Calculated properties

DFT (LDA) predicts that WMoS2Te2 (P-6m2) (+0.5% uniaxial strain along [0001]) has a strain energy E<sub>s</sub> of 0.053 meV per atom and a uniaxial stress σ (positive in tension) of 0.268 GPa. PET-OMAD-S (machine-learned potential) predicts that ZrN (P6<sub>3</sub>/mmc) (+3% biaxial strain in the (0001) plane) (remark: without LO-TO splitting) has a highest phonon wavenumber at q = 0 (without LO–TO splitting) of 627 1/cm. Measurements on Ir (Fm-3m) find a C44 of 256 GPa (single crystal, 300 K). DFT (r2SCAN) gives fcc Ir a c<sub>44</sub> of 266.2 GPa. optB88-vdW gives YAlGa<sub>2</sub>N<sub>4</sub> (I-4) a theoretical minimum direct band gap of 2.525 eV. MACE-MPA-0 (machine-learned potential) gives Pd<sub>4</sub>AuAgSn<sub>4</sub> (Pm) a mean atomic volume of 20.1 Å³ per atom. As measured, LiInTe2 (tetragonal, I-42d) has a band gap of 1.5 eV (direct). r²SCAN+SOC predicts that LiInTe<sub>2</sub> (R-3m) has a theoretical bandgap energy of 0.00 eV. MACE-MPA-0 (machine-learned potential) gives Ba<sub>2</sub>PbHfO<sub>6</sub> (P4/mmm) a c<sub>44</sub> of 64.52 GPa. PW91 gives AgGaSeTe (Cc) (remark: doubtful: the gap is so narrow that the bands may be inverted) a hole effective mass (harmonic mean over directions) of 0.088 m_e. Measurements on HgS (cinnabar, P3121) find a bulk modulus of 19.4 GPa (diamond-anvil powder XRD). DFT (LDA) predicts that β-HgS has a B<sub>0</sub> of 65 GPa. DFT (r2SCAN) predicts that Sn<sub>2</sub>Si<sub>4</sub>C<sub>3</sub>Ge<sub>3</sub> (Cm) (+2.4% biaxial strain in the (010) plane) has a longest center-to-vertex distance in the C coordination polyhedron of 2.356 Å and a lattice strain Δd/d<sub>0</sub> of the (010) planes of -1.260 %. DFT (PBEsol) gives Mn<sub>3</sub>Fe<sub>5</sub> (Cmm2) (at 9 GPa) a cell length a of 2.735 Å, a unit cell dimension b of 3.868 Å, a unit cell dimension c of 15.64 Å, a density of 8.913 g/cc, an avg. NN distance r<sub>NN</sub> of 2.363 Å and a min. Fe–1NN distance of 2.368 Å. CHGNet 0.3.0 (machine-learned potential) predicts that CdZnSSe (Pmm2) (+3.6% uniaxial strain along [010], other dimensions held) has a strain energy E<sub>s</sub> of 6.819 meV per atom and a uniaxial stress σ (positive in tension) of 2.233 GPa. DFT (PBE) gives CdZn3O4 (P3m1) a mean atomic volume of 13.5 Å³ per atom. AM05 predicts that simple cubic Sb (at 1 GPa) has a DOS(E<sub>F</sub>) of 0.453 states/eV per atom and a Fermi-surface average of v<sub>F</sub> of 16.61 10⁵ m/s. DFT (PBE) predicts that MgZnMo<sub>2</sub>O<sub>8</sub> (P2) has a mean distance d<sub>avg</sub> of the 6 nearest atoms from the Mo site of 1.961 Å. DFT (PBE) gives Mn3Rh4Si3 (Cmc21) a mean atomic volume of 13.9 Å³ per atom.